Calculated properties

Compound & System & Method & Remark & d$_{min}$(Cl_ads-Ru_surf) [Å] & Maximum adsorption-induced Si–Cl bond length change [Å] & Maximum adsorption-induced Si–H bond length change [Å] \\
\hline
SiH$_2$Cl$_2$ over Ru(0001) partly covered by a (2×2) O adlayer of one-quarter monolayer in hcp threefold hollows & molecular adsorbate, areal density 0.99 nm⁻² & r²SCAN+rVV10 & at best metastable, as a reacted form is lower in r2SCAN+rVV10 & 2.56 & 0.064 & -0.004 \\